Calculated properties

Task: estimate the r2SCAN+rVV10 result for InSiTe₃ [No. 162].
Answer: mass per unit volume 5.58 g/cm3, energy above the convex hull of competing phases -40 meV/atom and atomization energy per atom 3.29 eV/atom

Q: What does r2SCAN give for Ca12Se3F20 [C2/m]?
A: The mass per unit volume is 3.45 g/cm3, the energy above the convex hull of competing phases is 40 meV/atom and the atomization energy per atom is 5.30 eV/atom.

Task: estimate the r2SCAN result for Lu₄Sc₉Si₂S₁₁ [No. 2].
Answer: mass per unit volume 5.15 g/cm3, energy above the convex hull of competing phases 15 meV/atom, atomization energy per atom 5.60 eV/atom and density of states at the Fermi energy 0.42 per eV per atom

Q: What does r2SCAN+rVV10 give for Pb₃SbTe₂ [No. 71]?
A: The mass per unit volume is 8.36 g/cm3, the energy above the convex hull of competing phases is 68 meV/atom, the atomization energy per atom is 3.12 eV/atom and the density of states at the Fermi energy is 0.52 per eV per atom.

Task: estimate the r2SCAN result for Ni₃CdZn₂Al₁₂ [No. 141].
Answer: mass per unit volume 4.16 g/cm3, energy above the convex hull of competing phases 56 meV/atom, atomization energy per atom 3.61 eV/atom and density of states at the Fermi energy 0.30 per eV per atom

Task: estimate the r2SCAN result for CaNi₃O₅ [No. 11].
Answer: mass per unit volume 5.56 g/cm3, energy above the convex hull of competing phases 25 meV/atom, atomization energy per atom 4.94 eV/atom and density of states at the Fermi energy 0.12 per eV per atom

Task: estimate the r2SCAN result for Cs₄Dy₃BiS₈ [No. 166].
Answer: mass per unit volume 5.23 g/cm3 and energy above the convex hull of competing phases 0 meV/atom

Task: estimate the r2SCAN result for Mg₉GaO₈ [No. 164].
Answer: mass per unit volume 3.75 g/cm3, energy above the convex hull of competing phases 41 meV/atom, atomization energy per atom 4.90 eV/atom and density of states at the Fermi energy 0.03 per eV per atom

Q: What does r2SCAN give for Be13B6 [C2/m]?
A: The mass per unit volume is 2.07 g/cm3, the atomization energy per atom is 4.56 eV/atom and the density of states at the Fermi energy is 0.185 per eV per atom.

Task: estimate the r2SCAN+rVV10 result for LiW₃Te₃ [No. 176].
Answer: mass per unit volume 9.48 g/cm3, energy above the convex hull of competing phases 87 meV/atom, atomization energy per atom 5.13 eV/atom and density of states at the Fermi energy 0.15 per eV per atom

Task: estimate the PBEsol result for Ba₂AgN [No. 63].
Answer: mass per unit volume 6.12 g/cm3 and density of states at the Fermi energy 0.08 per eV per atom

Q: What does r2SCAN give for Tl2Ta3O6(TeO3)F3 [P213]?
A: The mass per unit volume is 7.47 g/cm3, the energy above the convex hull of competing phases is -3 meV/atom and the atomization energy per atom is 5.80 eV/atom.

Task: estimate the r2SCAN result for Li3Ti5N8 [R-3m].
Answer: mass per unit volume 4.14 g/cm3, energy above the convex hull of competing phases 113 meV/atom, atomization energy per atom 5.58 eV/atom and density of states at the Fermi energy 0.21 per eV per atom

Task: estimate the r2SCAN+rVV10 result for Ag2Zr(PO4)2 [P-3].
Answer: mass per unit volume 4.53 g/cm3, energy above the convex hull of competing phases 52 meV/atom and atomization energy per atom 5.50 eV/atom

Task: estimate the r2SCAN result for SrYZr₂N₄ [No. 166].
Answer: mass per unit volume 6.23 g/cm3, energy above the convex hull of competing phases -12 meV/atom, atomization energy per atom 6.34 eV/atom and density of states at the Fermi energy 0.17 per eV per atom

Task: estimate the r2SCAN+rVV10 result for Y₃Pd₇Au₂ [No. 123].
Answer: mass per unit volume 11.22 g/cm3, energy above the convex hull of competing phases 30 meV/atom, atomization energy per atom 5.19 eV/atom and density of states at the Fermi energy 0.17 per eV per atom